Simulation summary

According to r2SCAN, Hg4S2SeTe (space group C2/m, monoclinic) has an average volume per atom of 23.6 Å3/atom.
At the PBEsol level, MgTiCuZn (space group F-43m, cubic) (P = 10 GPa) shows an average volume per atom of 13.7 Å3/atom.